According to DFT-HSE06, β-MgMoO₄ has an a-axis lattice thermal conductivity at 300 K (BTE, HSE06) of 2.61 W/mK, a lattice contribution to the thermal conductivity along b at 300 K (Boltzmann transport, HSE06 hybrid functional) of 2.12 W/mK, a lattice thermal conductivity along the c axis at 300 K (BTE, HSE06) of 2.40 W/mK, a phonon MFP at 50% of cumulative κL at 300 K from the HSE06 Boltzmann transport equation of 19.0 nm, an isotropic average of κl at 300 K in the absence of isotopic disorder (HSE06 Boltzmann transport calculation) of 2.37 W/mK and a relative contribution of four-phonon processes to the scattering of heat-carrying modes at 300 K, from the Boltzmann transport equation with HSE06 of 23.7 %.

According to DFT-HSE06, RbPrTe₄ (P4/nbm, tetragonal) has an a-axis lattice thermal conductivity at 300 K (BTE, HSE06) of 1.28 W/mK, a lattice contribution to the thermal conductivity along b at 300 K (Boltzmann transport, HSE06 hybrid functional) of 1.28 W/mK, a lattice thermal conductivity along the c axis at 300 K (BTE, HSE06) of 0.41 W/mK, a phonon MFP at 50% of cumulative κL at 300 K from the HSE06 Boltzmann transport equation of 17.7 nm, an isotropic average of κl at 300 K in the absence of isotopic disorder (HSE06 Boltzmann transport calculation) of 0.99 W/mK and a relative contribution of four-phonon processes to the scattering of heat-carrying modes at 300 K, from the Boltzmann transport equation with HSE06 of 8.8 %.